Computed values

According to r2SCAN meta-GGA, Ni2CuSe4 (Fd-3m, No. 227) has an ε″ (interband, 0.5 eV) of 65, an ε″ (interband, 0.75 eV) of 29, an ε″ (interband, 1 eV) of 26, an ε″ (interband, 1.25 eV) of 20, an ε″ (interband, 1.5 eV) of 17 and an ε″ (interband, 2 eV) of 16.

According to r2SCAN meta-GGA, SnIn2Ba2 (C2/m, No. 12) has a CIELAB lightness of 73, an a* coordinate in CIELAB color space of 0.00, a b* of -1 and a chroma in the CIE L*a*b* colour space of 1.

At the r2SCAN+rVV10 level, C15H20Cl2NRh (P21/m) shows an electric field gradient V_zz at N of -5.16 ×10²¹ V/m², a quadrupole asymmetry parameter for nitrogen of 0.20, a N quadrupolar coupling constant C_Q (absolute value) of 2.55 MHz, a highest N NQR frequency of 2.04 MHz, an electric field gradient V_zz at Rh of 18.0 ×10²¹ V/m² and a quadrupole asymmetry parameter for rhodium of 0.01.

At the r2SCAN meta-GGA level, GaRu3Ta2 (Cmmm, No. 65) shows a minimum tantalum–ruthenium bond distance d_min of 2.66 angstrom and a minimum ruthenium–gallium bond distance d_min of 2.69 angstrom.